Computed values

Within r2SCAN with HSE06 band edges, Gd on La's site in Ba2LaSbO6 in R-3 (in the growth that favours it most) (remark: further charges may be stable) is found to have a midgap formation energy of 0.16 eV.
Substitutional O on the N site (O_N) in orthorhombic MgSiN2 in Pna21, No. 33 (site 4a at 0.05 0.6 0.36, in the growth that favours it most) was studied in r2SCAN with HSE06 band edges, where its midgap formation energy equals 0.70 eV.
Within r2SCAN with HSE06 band edges, a native Sr interstitial (Sr_i) in Sr2ZrO4 in Pbam, No. 55 (in the growth that favours it most) (remark: further charges may be stable) is found to have a midgap formation energy of 0.68 eV.
Within r2SCAN with HSE06 band edges, substitutional Cl on the O site (Cl_O) in m-LaVO4 (site 4e at 0.34 0.61 0.02, in the growth that favours it most) (remark: further charges may be stable) is found to have a midgap formation energy of 0.79 eV.
Within r2SCAN with HSE06 band edges, substitutional Cr on the Mg site (Cr_Mg) in MgZn3O4 in Pmn21, No. 31 (in the growth that favours it most) (remark: further charges may be stable) is found to have a midgap formation energy of -0.01 eV.
Antisite Al on the Nb sublattice (Al_Nb) in Ba2AlNbO6 in Fm-3m, No. 225 (in the growth that favours it most) was studied in r2SCAN with HSE06 band edges, where its midgap formation energy equals 0.94 eV.
Within r2SCAN with HSE06 band edges, substitutional Ta on the La site (Ta_La) in hexagonal La2O3 in P-3m1, No. 164 (in the growth that favours it most) (remark: further charges may be stable) is found to have a midgap formation energy of -0.61 eV.
Substitutional Al on the Ge site (Al_Ge) in CaGe(BO3)2 in R-3, No. 148 (in the growth that favours it most) was studied in r2SCAN with HSE06 band edges (remark: further charges may be stable), where its midgap formation energy equals -0.05 eV.
Substitutional Ta on the W site (Ta_W) in Li2W2O7 in P-1, No. 2 (site 2i at 0.19 0.95 0.84, in the growth that favours it most) was studied in r2SCAN with HSE06 band edges (remark: further charges may be stable), where its midgap formation energy equals 1.09 eV.
Within r2SCAN with HSE06 band edges, substitutional Sb on the Sn site (Sb_Sn) in Ti3Sn7O20 in Cmmm, No. 65 (site 4l at 0 0.5 0.1, in the growth that favours it most) is found to have a midgap formation energy of -1.00 eV.
Within r2SCAN with HSE06 band edges, substitutional La on the Ba site (La_Ba) in Ba2Y2O5 in C2/m, No. 12 (in the growth that favours it most) (remark: further charges may be stable) is found to have a midgap formation energy of -1.05 eV.
Within r2SCAN with HSE06 band edges, Eu on Ba's site in Ba2ZrTiO6 in Fm-3m (in the growth that favours it most) is found to have a midgap formation energy of 0.45 eV.
Substitutional Al on the Zr site (Al_Zr) in Ba2Zr7O16 in R-3, No. 148 (site 18f at 0.0 0.37 0.88, in the growth that favours it most) was studied in r2SCAN with HSE06 band edges (remark: further charges may be stable), where its midgap formation energy equals 0.88 eV.
Substitutional Nb on the Mo site (Nb_Mo) in Ba2MgMoO6 in Fm-3m, No. 225 (in the growth that favours it most) was studied in r2SCAN with HSE06 band edges, where its midgap formation energy equals 0.23 eV.
Within r2SCAN with HSE06 band edges, substitutional La on the Ba site (La_Ba) in Ba3Hf2O7 in I4/mmm, No. 139 (site 4e at 0 0 0.19, in the growth that favours it most) (remark: further charges may be stable) is found to have a midgap formation energy of -0.84 eV.
Within r2SCAN with HSE06 band edges, Al on Sc's site in La2ScAlO6 in P21/c (in the growth that favours it most) is found to have a midgap formation energy of 0.31 eV.
Within r2SCAN+rVV10 with HSE06 band edges, substitutional Sn on the Bi site (Sn_Bi) in tetragonal BiOCl (in the growth that favours it most) (remark: further charges may be stable) is found to have a midgap formation energy of 0.79 eV.
Substitutional W on the Nb site (W_Nb) in NbOF3 in Cmcm, No. 63 (in the growth that favours it most) was studied in r2SCAN+rVV10 with HSE06 band edges (remark: further charges may be stable), where its midgap formation energy equals -1.96 eV.
Within r2SCAN with HSE06 band edges, S on F's site in Mg2NF in I41/amd (in the growth that favours it most) (remark: further charges may be stable) is found to have a midgap formation energy of 2.78 eV.
Substitutional O on the N site (O_N) in ZnAl2GeN4 in I-42m, No. 121 (in equilibrium with the phases into which the crystal would decompose) was studied in r2SCAN with HSE06 band edges (remark: further charges may be stable), where its midgap formation energy equals 0.66 eV.
Within r2SCAN with HSE06 band edges, substitutional F on the O site (F_O) in Ca4Nb2O9 in P21/c, No. 14 (site 4e at 0.17 0.17 0.55, in the growth that favours it most) (remark: further charges may be stable) is found to have a midgap formation energy of -0.97 eV.
Substitutional Mn on the Zn site (Mn_Zn) in kesterite Ag2ZnGeSe4 (in the growth that favours it most) was studied in r2SCAN with HSE06 band edges (remark: further charges may be stable), where its midgap formation energy equals 0.00 eV.
Mg on La's site in Ba2LaNbO6 in C2/m (in the growth that favours it most) was studied in r2SCAN with HSE06 band edges, where its midgap formation energy equals 0.79 eV.
Within r2SCAN with HSE06 band edges, antisite Hf on the Lu sublattice (Hf_Lu) in Lu4Hf3O12 in P-1, No. 2 (site 2i at 0.39 0.7 0.87, in the growth that favours it most) (remark: further charges may be stable) is found to have a midgap formation energy of -1.31 eV.